With PET-MAD-S 1.6 (machine-learned potential), we obtain for a (11-20) slab of Al2CTe (No. 160) (film thickness 5.4 Å) a surface energy of 0.75 J/m^2.